EAM (force field) gives Ti2CuAl3 [R-3m] (+1.5% biaxial strain in the (11-20) plane) (remark: doubtful: it relaxed to a cell whose proportions differ from the given one's by over 8%; without LO-TO splitting) a highest optical phonon frequency at Γ of 426 1/cm.
HISS gives tetragonal BaFScSi [P4/nmm, tetragonal] (-0.75% (100) biaxial strain) (remark: without LO-TO splitting) a highest optical phonon frequency at Γ of 331 1/cm.
HSE06 hybrid DFT predicts that cubic V4WZr [F-43m, cubic] (remark: without LO-TO splitting) has a highest optical phonon frequency at Γ of 316 1/cm.
r2SCAN meta-GGA gives C15 Cr2Ti (-3% (001) biaxial strain) (remark: without LO-TO splitting) a highest optical phonon frequency at Γ of 433 1/cm.
rVV10 predicts that hexagonal At2Pb [P6_3mc, hexagonal] ([11-20] axis strained by +2.4%, remaining dimensions unchanged) (remark: without LO-TO splitting) has a highest optical phonon frequency at Γ of 103 1/cm.
DFT (PBEsol) predicts that WMoRuPt [Pmmm] (remark: without LO-TO splitting) has a highest optical phonon frequency at Γ of 211 1/cm.
optB88-vdW gives trigonal ordered Sn0.5Ge0.5 [P-3m1, trigonal] (remark: without LO-TO splitting) a highest optical phonon frequency at Γ of 213 1/cm.
PET-OMat-S (machine-learned potential) predicts that tetragonal FeRh2Ti3 [P4/mmm, tetragonal] (remark: without LO-TO splitting) has a highest optical phonon frequency at Γ of 287 1/cm.